{"formula": "rhombohedral HfZr2NbN4", "sg": "R3m, #160", "case": "(11-20) surface plane, 7.9 Å thick layer", "xc": "TM", "remark": "doubtful: it includes the strain energy of another functional's geometry", "surface energy [J/m2]": 2.94}
{"formula": "orthorhombic ZrNiBi", "sg": "Cmcm, #63", "xc": "OFR2", "density of states within about 0.2 eV of the Fermi level [states/eV per atom]": 0.589}
{"formula": "Ga4Al4Te3Se5", "sg": "P3m1", "case": "P substituting for Se (site 2 of 5), 1 in 20", "xc": "r²SCAN+D4", "remark": "doubtful: it includes the strain energy of another functional's geometry", "substitution energy [eV]": 1.62}
{"formula": "tetragonal SrRu2SiP", "sg": "I4mm, #107", "xc": "r²SCAN+D3(BJ)-ATM", "density of states within about 0.2 eV of the Fermi level [states/eV per atom]": 0.427}
{"formula": "orthorhombic TaVWSi6", "sg": "Fmm2, #42", "xc": "PET-OMAD-S (machine-learned potential)", "remark": "without LO-TO splitting", "top optical phonon [cm-1]": 407}
{"formula": "TaMo3Se8", "sg": "P-6m2", "case": "Br substituting for Se (site 4 of 4), 1 in 24", "xc": "rev-vdW-DF2", "density of states within about 0.4 eV of the Fermi level [states/eV per atom]": 0.378}
{"formula": "CdO", "sg": "P63mc", "case": "neutral Cd interstitial, 32-atom cell, O-rich", "xc": "SCAN+rVV10", "remark": "doubtful: it includes the strain energy of another functional's geometry", "defect formation energy [eV]": 4.22}
{"formula": "Pd13Te3", "sg": "Fd-3m", "xc": "HSE06", "density of states within about 0.4 eV of the Fermi level [states/eV per atom]": 0.428}
{"formula": "orthorhombic PbZrO3", "sg": "Imma, #74", "case": "point defect O_i (q = 0), 30-atom supercell", "xc": "r2SCAN", "net spin moment of the cell [μB]": 2, "largest spin moment on one atom [μB]": 1.074}
{"formula": "Cu12Al3Sn", "sg": "P-6m2", "xc": "PBEsol", "energy of formation [eV/atom]": -0.14}
{"formula": "InGaSb2", "sg": "I-42d", "case": "(110) surface, 11.2 Å film", "xc": "HSE06", "theoretical smallest direct gap [eV]": 1.064, "experimental value": "bulk Ga0.5In0.5Sb (alloy, F-43m): band gap 0.43 eV"}
{"formula": "hexagonal Mg3PdAl3Ge2", "sg": "P-62m, #189", "case": "(10-10) surface plane, 11.7 Å thick layer", "xc": "MS-PBEl", "work function [eV]": 3.73}